With r2SCAN+rVV10, we obtain for polar orthorhombic (Pca21) ZrO2 with Sr on 6.25% of the cation sites and compensating vacancies on 3.12% of the O sites ((001) film at +2% biaxial strain, one quasi-random Zr30Sr2O62 cell, uniform polarization reversal through the tetragonal structure) (remark: not checked against measurements; the tetragonal structure is distorted; the reversed state isn't stable) an activation energy to reach the tetragonal phase of 16.4 meV per formula unit.